- delafossite CuScO2 (R-3m, #166), +4.5% biaxial strain in the (0001) plane: PBEsol+U (remark: doubtful) hole mass (harmonic mean over directions) 1.903 m_e
- MgCaLi2I6 (R3, #146): vdW-DF hole mass (harmonic mean over directions) 0.845 m_e
- ordered Cd0.5Zn0.5Se (P3m1, #156): DFT-PBEsol hole mass (harmonic mean over directions) 0.215 m_e
- CsRbLi2SSe (Amm2): DFT-PBEsol (remark: doubtful) hole mass (harmonic mean over directions) 1.177 m_e
- tetragonal scheelite VBiO4 (I41/a, #88), -3% uniaxial strain along [001]: DFT-PBEsol hole mass (harmonic mean over directions) 1.068 m_e, energy relative to the unstrained cell 4.537 meV/atom, uniaxial stress, positive in tension -3.873 GPa
- GeH3Cl (Cmc21, #36), -2% biaxial strain in the (001) plane: r2SCAN+D3(BJ) (remark: doubtful) hole mass (harmonic mean over directions) 1.444 m_e
- Bi4Se7S (Cm), -0.8% uniaxial strain along [010]: r2SCAN+D3(BJ) hole mass (harmonic mean over directions) 0.259 m_e, energy relative to the unstrained cell 0.359 meV/atom, uniaxial stress, positive in tension -0.491 GPa
- C18H16N2O4 (P-1, #2), -1% biaxial strain in the (100) plane: r2SCAN+D3(BJ) (remark: doubtful) hole mass (harmonic mean over directions) 4.309 m_e
- Cs2ScI5 (P4/mmm), +0.75% uniaxial strain along [001]: DFT-PBEsol (remark: doubtful) hole mass (harmonic mean over directions) 0.787 m_e
- LaYNa2O4 (P2/m, #10): DFT-PBEsol hole mass (harmonic mean over directions) 1.310 m_e, shear modulus (Hill average) 44.47 GPa, Young's modulus (Hill average) 112.1 GPa, Poisson's ratio (Hill average) 0.260, longitudinal speed of sound in a polycrystal 5.379 km/s
- Pb5HgSeTe5 (P3m1): TASK hole mass (harmonic mean over directions) 0.856 m_e
- NiCs2BrCl5 (I4mm, #107), -1.2% biaxial strain in the (001) plane: DFT-PBEsol (remark: doubtful) hole mass (harmonic mean over directions) 1.459 m_e
- NaLiV2Se3S (C2/m), +3% biaxial strain in the (001) plane: r2SCAN+D3(BJ) hole mass (harmonic mean over directions) 1.251 m_e, energy relative to the unstrained cell 14.44 meV/atom, mean in-plane stress, positive in tension 4.300 GPa
- Pt2SnTiS8 (C2/m, #12): DFT-PBEsol (remark: doubtful) hole mass (harmonic mean over directions) 0.599 m_e
- C12Cl8N4O2 (C2/m): rVV10 hole mass (harmonic mean over directions) 1.892 m_e
- LiAuBr2 (R-3m): DFT-PBEsol hole mass (harmonic mean over directions) 1.180 m_e
- VNbTi2O8F2 (Cm, #8), on the lattice of Zr2NbVO8F2: DFT-r2SCAN (remark: doubtful) hole mass (harmonic mean over directions) 4.049 m_e
- N2O (Pnma), at 2 GPa: HSE06+D3 (remark: doubtful) hole mass (harmonic mean over directions) 3.280 m_e
- C6H8P2O4S (P21/m, #11): r2SCAN+D4 hole mass (harmonic mean over directions) 0.891 m_e
- CuAgCrO4 (I-4): vdW-DF-C09 (remark: doubtful) hole mass (harmonic mean over directions) 1.523 m_e
- CaSn2Te3 (P-3m1), +1% biaxial strain in the (0001) plane: GLLB-SC hole mass (harmonic mean over directions) 0.176 m_e
- C16H6F4N2O2 (P21/c, #14), at 6 GPa: HISS (remark: doubtful) hole mass (harmonic mean over directions) 2.482 m_e
- CuScBaSe3 (Cmcm, #63), -3% uniaxial strain along [100]: DFT-r2SCAN hole mass (harmonic mean over directions) 0.458 m_e, energy relative to the unstrained cell 6.952 meV/atom, uniaxial stress, positive in tension -3.048 GPa
- VAg3SSe3 (R3m, #160): DFT-PBEsol hole mass (harmonic mean over directions) 0.599 m_e, shear modulus (Hill average) 10.57 GPa, Young's modulus (Hill average) 28.03 GPa, elastic constant C11 38.22 GPa, elastic constant C12 17.18 GPa
- SnCaC2O6 (R-3, #148), +1.5% biaxial strain in the (0001) plane: DFT-PBEsol hole mass (harmonic mean over directions) 2.366 m_e, energy relative to the unstrained cell 1.849 meV/atom, mean in-plane stress, positive in tension 1.573 GPa
- ZnNa2F4 (I4/mmm, #139): DFT-r2SCAN hole mass (harmonic mean over directions) 1.204 m_e
- CuLiRbAs (P21/m, #11), +3% biaxial strain in the (001) plane, other dimensions held: DFT-PBEsol hole mass (harmonic mean over directions) 0.476 m_e, energy relative to the unstrained cell 8.654 meV/atom, mean in-plane stress, positive in tension 1.753 GPa
- SnO2 (Fd-3m, #227): DFT-r2SCAN (remark: doubtful) hole mass (harmonic mean over directions) 3.591 m_e
- C3H5N9 (P-1, #2), -3% biaxial strain in the (001) plane: rVV10 (remark: doubtful) hole mass (harmonic mean over directions) 5.296 m_e
- hexagonal LiO, -1.5% biaxial strain in the (10-10) plane: DFT-HSE06 (remark: doubtful) hole mass (harmonic mean over directions) 2.245 m_e
- CaTiN2 (P3m1): r2SCAN+rVV10 hole mass (harmonic mean over directions) 0.711 m_e
- Ba4Bi2S (I4/mmm), at 1.5 GPa: DFT-r2SCAN hole mass (harmonic mean over directions) 0.549 m_e